{"formula": "Cu₂O(100) surface bearing 5.6 bridging OH groups per nm², representing the native oxide of copper", "case": "reaction O-H* + Ru(EtCp)(dmpd) → O-Ru(EtCp)* + Hdmpd (Ru(EtCp)(dmpd) = (2,4-dimethylpentadienyl)(ethylcyclopentadienyl)ruthenium), supercell area 1.43 nm², p_gas = 10 Pa", "xc": "transition-state theory on r2SCAN+rVV10", "remark": "not checked against measurements", "Arrhenius activation energy of the gaseous product's desorption step, 250 °C [eV]": 0.87, "log10(A_des / s⁻¹) for the gaseous product at 250 °C": 19.7, "log10(k_des/s⁻¹) of the gaseous product at 250 °C": 11.4}
{"formula": "amorphous SiO₂ with 4.1 OH/nm²", "case": "reaction O-H* + Hf(OtBu)4 → O-Hf(OtBu)3* + tBuOH (Hf(OtBu)4 = tetrakis(tert-butoxo)hafnium) at a full inhibitor layer of acetic acid (bound by AcOH + OH* → C2H3O2* + H2O; 3.4 per nm²), less one molecule per cell,, supercell area 1.45 nm², p_gas = 10 Pa", "xc": "transition-state theory on r2SCAN+rVV10", "remark": "not checked against measurements; one patch of a glass that a learned potential made; the separated products may be too high; the slab has a lower form; with estimated vibrations", "Arrhenius activation energy of the gaseous product's desorption step, 250 °C [eV]": 0.51, "log10(A_des / s⁻¹) for the gaseous product at 250 °C": 15.4, "log10(k_des/s⁻¹) of the gaseous product at 250 °C": 10.5}